r2SCAN predicts that AlIr2Li5Si2 (space group R-3m, rhombohedral) (element: Al) has a mean screening shift of Al 2p3/2 of 0.43 eV.

r2SCAN gives AlPt2Tm (space group P63/mmc, hexagonal) (element: Al) a mean screening shift of Al 2p3/2 of 0.23 eV.

r2SCAN gives V-phase AlSc2Si2 (element: Al) a mean screening shift of Al 2p3/2 of 0.18 eV.